4H-SiC (space group P63mc), Ti on Si's site next to interstitial H, 4H polytype, charge 0, spin 1/2, on the quasi-cubic site of Si, about Cs symmetry, nucleus: Si with 4 C at 1.83 to 1.90 Å, 3.16 Å from the atom with the most spin, mean of 2 alike / PBEsol on HSE06 geometries (remark: this charge is never the stable one; the isotropic part lacks core polarization) / ²⁹Si isotropic hyperfine coupling constant -13.9 MHz / silicon-29 dipolar hyperfine coupling constant (A∥ − A_iso)/2 -0.80 MHz
amorphous HfO2 bearing 6.7 OH groups per square nanometer, Si atom (bonded to 2 H, and to 2 O and 2 Hf of the surface) of intact adsorbed SiH2, areal coverage of 0.84 per square nanometer / r2SCAN+rVV10 (remark: one small patch, and a learned potential made the glass; at best metastable, as a reacted form is lower; a bond of the surface opens) / height above the topmost non-hydrogen atom of the adsorbate-free surface -1.0 Å
AlI3* → AlI2* + I* on Al-precovered Al/Co-terminated CoAl(110) (14.3 Al/nm²), A = 0.91 nm² / rev-vdW-DF2 (remark: this method missed its lab check on clean surfaces' barriers) / intrinsic activation energy of the surface step, from the adsorbed reactant 0.06 eV / transition-state energy referenced to the vapor-phase reactant -2.69 eV / transition-state energy relative to that on the clean surface, both referenced to the gas phase 0.73 eV
SiF2I2* → SiFI2* + F* on the Mo/Si-terminated (110) surface of tetragonal MoSi2 / harmonic transition-state theory on r2SCAN+rVV10//rev-vdW-DF2 (remark: the same calculation in rev-vdW-DF2 missed its lab check on barriers; the barrier may be too low, as DFT didn't follow the whole path) / log10 of the forward rate coefficient in s⁻¹ at 200 °C 3.4 / log10 of the forward rate coefficient in s⁻¹ at 300 °C 5.0 / log10 of the forward rate coefficient in s⁻¹ at 400 °C 6.1 / log10 of the backward rate constant in site⁻¹ s⁻¹ at 300 °C and unit coverages 2.4 / reactive sticking coefficient at 300 °C (log10) 0.0
wurtzite gallium(III) nitride, As incorporated on the N sublattice adjacent to interstitial F, charge 0, spin 1/2, about Cs symmetry, nucleus: Ga with 3 N at 1.93 to 1.95 Å, 1 F at 2.15 Å and 1 As at 2.40 Å, 2.4 Å from the atom with the most spin / DD-PBE0 on HSE06 geometries (remark: this charge is never the stable one) / ⁶⁹Ga quadrupolar coupling constant CQ 38.4 MHz / atomic spin population (Voronoi partitioning) 0.052 electrons
amorphous In-Ga oxide (In:Ga = 1:5), Ga atom (with a share of the trapped electrons; neighbours O at 1.89, 1.95 and 1.97 Å; nearest metal Ga at 2.52 Å; 1.97 Å from the defect) at an O vacancy holding one H (charge -1; as H on metal; the missing O was bonded to 1 In and 2 Ga; nearest metals Ga at 1.3 Å, Ga at 2.0 Å, In at 2.2 Å, Ga at 3.5 Å and Ga at 3.6 Å) / r2SCAN (remark: such values missed their lab check; a learned potential made the glass; metals trap two of the electrons, and in HSE06 such forms are almost never as stable as charge +1; the sign means little, as η is near 1) / ⁷¹Ga NMR quadrupolar coupling parameter C_Q -29.3 MHz / EFG asymmetry parameter η 0.94
bare ZnS(110) (zinc-blende phase), etch step CF3I(g) → CF3 (on 1 S) + I (on 1 Zn) (CF3I breaking its C-I bond), cell area 1.22 nm² / RPBE//r2SCAN+rVV10 (remark: not checked against measurements) / adsorption energy of the reactant in the initial state, negative when bound 0.10 eV / reaction energy from the separated reactants to the product 0.00 eV
Au/Cu(111) (single adatom, 3% biaxial tensile strain) / r2SCAN+rVV10 (remark: not checked against measurements) / lowest-barrier direction's hop activation energy 0.075 eV
oxidation by aqueous H2O2 of the Si–Si bond in silicon modeled as a Si(OH)3–SiH2F cluster, microsolvated by 3 additional H2O, c(etchant) = 1 mol/L, oxidation in multiple steps / LC-ωPBE-D3(BJ)/SMD//B3LYP-D4 (remark: this method missed its lab check; in ωB97M-V/SMD it lies below a neighboring minimum, so is no barrier from that side) / Gibbs free energy of the first transition state (Si-O bond formation and H transfer) relative to the separated reactants at 25 °C 32.2 kJ/mol
HfZrO4 (HZO) (space group Pc, no. 7), Ga incorporated on the Hf sublattice adjacent to N incorporated on the O sublattice, polar orthorhombic phase, Hf and Zr in alternate (001) planes, charge -1, spin 1/2, on the O site with 2 Hf and 1 Zr at a mean 2.11 Å, about C1 symmetry, nucleus: Zr with 6 O at 2.02 to 2.31 Å and 1 N at 2.25 Å, 2.25 Å from the atom with the most spin / HSE06 (remark: this charge is never the stable one; the isotropic part is numerically unsure by about 3 MHz; the isotropic part lacks core polarization) / a_iso(⁹¹Zr) 10.1 MHz
cubic gallium(III) phosphide, Be incorporated on the Ga sublattice, charge -1, Td symmetry, local vibrational mode: the highest of 3, 3-fold degenerate / r2SCAN / harm. freq. 513 1/cm / harmonic mode frequency ω (64-site supercell, Brillouin zone sampled at one point) 492 1/cm
polar Pca2₁ HfO2 containing Mg on 6.25% of cation sites together with compensating O-site vacancies on 3.12% of O sites, epitaxially strained to the (111) plane of the polar phase at -2% biaxial strain, in its own lowest-energy orientation, single Hf30Mg2O62 SQS / HSE06 on r2SCAN+rVV10 geometries (remark: not checked against measurements) / E_HOMO − E_HOMO(polar Pca2_1 film), anion-aligned 0.00 eV / CBM relative to the polar Pca21 film's CBM, anion-aligned 0.00 eV
1,3-cyclohexadiene adsorbed on Ru(0001) precovered with 2.0 CH2CHCHCH2 per nm², 1.02 nm² cell, chd: 1,3-cyclohexadiene / r2SCAN+rVV10//rev-vdW-DF2 (remark: the same calculation in rev-vdW-DF2 missed its lab check on clean surfaces) / chemisorption or physisorption energy (negative if bound) -2.28 eV / change in adsorption energy relative to the clean surface (positive = weaker binding) 0.61 eV
RhSi (space group Pnma), Al migration by the interstitial mechanism, axes b < a < c / PBEsol on r2SCAN geometries (remark: not checked against measurements) / migration energy along [010] 0.31 eV / migration barrier within the (100) plane 0.68 eV / migration barrier in all three dimensions 1.64 eV / highest saddle-point energy along the Al diffusion path relative to bulk Al 2.43 eV / energy cost of the true interstitial over the most stable form, where it replaces a host atom on its site 0.13 eV / migration barrier for purely interstitial diffusion, without occupying a host lattice site 2.06 eV
amorphous oxide of In and Ga in the atomic ratio 2:1, H atom (neighbours Ga at 1.56 Å (which has 3 O), In at 2.22 Å (4 O); nearest O at 2.43 and 2.44 Å) at an O vacancy with one H 2.8 Å away (charge -1; as H on metal; the missing O was bonded to 2 In and 2 Ga; the metals nearest to the vacant site are In at 1.8 Å, Ga at 1.9 Å, In at 2.2 Å, Ga at 2.5 Å and Ga at 3.6 Å) / HSE06 on r2SCAN geometries (remark: such values missed their lab check, which had only other elements; a learned potential made the glass; metals trap two of the electrons, and in HSE06 such forms are almost never as stable as charge +1; includes a lasting rearrangement of the glass) / NQCC C_Q for ²H 0.087 MHz / EFG asymmetry parameter η 0.12
Ni3Sn4 (space group C2/m, no. 12), (101) single crystal, in-plane transport perpendicular to [010], fully diffuse surface scattering (p = 0) / r2SCAN + a Boltzmann size-effect model (remark: not checked against measurements; its bulk resistivity comes from a calculation that missed its lab check) / ρ(295 K) of a square wire, w = h = 5 nm 54.3 μΩ cm / ρ(295 K) of a square wire, w = h = 10 nm 34.7 μΩ cm / ρ(295 K) of a square wire, w = h = 20 nm 24.8 μΩ cm
transition structure for gas-phase silyl-group transfer between Co(CH2CHCH2)(CO)3 and SiHCl3 to form Co(SiCl3)(CO)3 and CH3CHCH2, singlet pathway / ωB97X-D3(BJ) / forming H–C bond length 1.63 Å / BO_Mayer(H–C) of the forming bond 0.26
ζ-niobium(V) oxide, interstitial Ag / r2SCAN (remark: this charge state isn't settled) / r_min(Ag–O), charge state q = +3 1.98 Å
pristine Re(0001), ordered monolayer of the phosphonic acid C10H6F17O3P (R-PO(OH)2 → RPO3H* + ½ H2, R = 1H,1H,2H,2H-perfluorodecyl) / rev-vdW-DF2 (remark: this kind of calculation missed its lab check) / grafting density σ with minimum energy per molecule (σ = 2.54, 3.05 or 3.81) 3.81 molecules/nm²
amorphous InGaZnO4 slab bearing 6.9 OH per square nanometer of surface, band of the O-H stretch of OH bonded to two Ga (one mode per cell) at the reacting site after the step O-GaMe2* + H2O → O-GaMe(OH)* + CH4 (earlier: GaMe3 binds at O-H and loses Me as CH4), simulation cell of 1.2 nm² / r2SCAN+rVV10 (remark: not checked against measurements; one small patch, and a learned potential made the glass; the product may have lower forms) / surface-normal component of the infrared intensity per cell 13 km/mol
CH3CH(CH3)OH* → CH3CH(CH2)OH* + H* on Rh(111) already carrying 6.0 × 10¹⁴ Cl adatoms/cm², A = 1.01 nm² / rev-vdW-DF2 / stretched C-H bond length in the TS geometry (bond breaking) 1.56 Å / magnitude of the imaginary vibrational wavenumber at the saddle point, slab kept rigid 679 1/cm / net QTAIM charge on the adsorbate in the transition state 0.07 e / zero-point vibrational energy correction to the forward reaction barrier -0.16 eV
amorphous oxide of Ga and Zn in the atomic ratio 1:2, Zn atom (with a share of the trapped electrons; neighbours O at 2.01 and 2.05 Å; nearest metal Zn at 2.43 Å; 2.66 Å from the defect) at interstitial H (charge -1; as a hydroxyl; nearest metals Ga at 2.5 Å, Zn at 2.6 Å, Ga at 2.7 Å, Zn at 2.7 Å and Zn at 2.7 Å) / HSE06 on r2SCAN geometries (remark: such values missed their lab check; a learned potential made the glass; metals trap two of the electrons, and in HSE06 such forms are almost never as stable as charge +1) / ⁶⁷Zn quadrupole coupling constant (C_Q) 34.5 MHz / EFG asymmetry parameter η 0.27
Ga vacancy plus 3 H near the interface of Al2O3 on GaN(0001), interface 1 (Al2O3 on Ga-polar GaN(0001)), 3.4 Å into the GaN / r2SCAN (remark: one site in one model; the defect moves or rebonds away from this site; includes a wider rearrangement of the stack; not checked against measurements) / binding energy (positive if bound) relative to 3 separate atoms of interstitial H 5.1 Å into the GaN (Fermi level at the VBM of GaN) 2.85 eV / binding energy (positive if bound) relative to 3 separate atoms of interstitial H 5.1 Å into the GaN (Fermi level at mid-gap of GaN) 9.64 eV
silyl-transfer reaction SiF4 + Si2Cl6 → SiCl3SiF3 + SiCl3F in the gas phase / PBE0-D3(BJ)//ωB97X-D3(BJ) (remark: not checked against measurements) / ΔH‡(298 K) relative to separated reactants on the singlet surface 293.6 kJ/mol
gas-phase dissociative electron attachment e⁻ + AsMe2Ph → AsMe2 + Ph⁻ / CCSD(T)//ωB97X-D3(BJ) (remark: not checked against measurements) / thermochemical reaction threshold ΔE(0 K) 2.15 eV
alpha-quartz silicon dioxide (space group P3221, no. 154), C incorporated on the Si sublattice adjacent to the O vacancy, spin-polarized, total moment 1 μB at charge state +1 and 0 μB at charge state 0, not the lowest-energy structure but a metastable one at charge state 0 / DD-r2SCAN + one-dimensional multiphonon theory with HSE06 coupling (remark: one charge is never the lowest (negative U); one vibration describes it poorly; other routes probably dominate; such values missed their lab check badly, and real capture can be far faster) / direct NMP hole capture cross section, 300 K, charge state 0 4.8e-18 cm²
8-formula-unit PbTiO3 perovskite supercell with 2 Zr substituted for Ti, 1 SQS cell, unstressed, sp. gr. P4mm, apc ≤ bpc ≤ cpc, monodomain, 0 K, const. strain / r2SCAN+rVV10 with PBEsol's Born charges and ε∞ (remark: this method missed its lab check; functionals give different forms of the perovskite cell; the cell is polar, so this may be a frozen ferroelectric's response) / effective k value along b over ±1 MV/cm 121 / induced polarisation along the b axis at 1 MV/cm 10.61 μC/cm2 / energy stored per unit volume in a 1 MV/cm field parallel to b 5.20 J/cm³
one nitrogen atom introduced into the amorphous Ta75Si25 structure, in one cell, at the highest saddle of the easiest endless path, with nearby atoms Ta 1.93, Ta 1.95, Ta 2.03, Ta 2.38 Å away / r2SCAN (remark: a learned potential made the glass; no mode is imaginary here, as the unstable one also moves the host) / vibration frequency of the softest of the three nitrogen modes in a static host 98 1/cm / ν2 of N (fixed host, ν1 ≤ ν2 ≤ ν3) 498 1/cm / highest of the three normal-mode frequencies of nitrogen in a rigid host 848 1/cm
Al2O3, recoiling Al atom, corundum structure, bonded to 6 O, 190-atom cell at 0 K, kicked about 3° off [000-1], 61° from pointing at a bonded neighbour, on a line that passes 0.2 Å from the Al atom 3.8 Å ahead / r2SCAN molecular dynamics / highest kinetic energy reached by any atom except the primary knock-on atom after a recoil of 14.3 eV 2.0 eV / highest kinetic energy reached by any atom except the primary knock-on atom after a recoil of 15.7 eV 2.4 eV / highest kinetic energy reached by any atom except the primary knock-on atom after a recoil of 17.2 eV 2.9 eV / highest kinetic energy reached by any atom except the primary knock-on atom after a recoil of 20.6 eV 4.1 eV / highest kinetic energy reached by any atom except the primary knock-on atom after a recoil of 24.8 eV 5.9 eV / highest kinetic energy reached by any atom except the primary knock-on atom after a recoil of 29.7 eV 8.2 eV
monoclinic zirconium dioxide, Cr incorporated on the Zr sublattice, charge +1, spin 1/2, about C1 symmetry, nucleus: Cr with 6 O at 1.62 to 2.28 Å, part of the defect and with the most spin / PBEsol on HSE06 geometries / atomic spin population (Voronoi partitioning) 1.018 electrons
p(2×2) asymmetric-dimer reconstruction of clean Ge(100), surface Ge atom (bonded to 3 Ge, and to P of the adsorbate; 0.5 Å below the adsorbate-free surface's top heavy atom) beside reacted PCl3 (split into Cl2P (on Ge) and Cl (on Ge)), areal coverage of 0.78 per square nanometer / r2SCAN+rVV10 (remark: other products may be lower) / shortest Ge-Ge bond distance 2.44 Å / longest Ge-Ge bond distance 2.51 Å / Ge–P(ads) bond length 2.37 Å
cleavage of the Ge–Ge bond in the Ge cluster model Ge(OH)F2-GeH3 by aqueous OH⁻, associative pathway, 3 additional explicit waters, etchant concentration 1 mol/L / LC-ωPBE-D3(BJ)/SMD//B3LYP-D4 (remark: this method missed its lab check; the change with temperature is unreliable; ωB97M-V's barriers for Ge and SiGe are far above those from measured etch rates) / base-10 logarithm of the per-bond Eyring rate in s⁻¹ at 80 °C and an etchant concentration of 1 mol L⁻¹ -7.7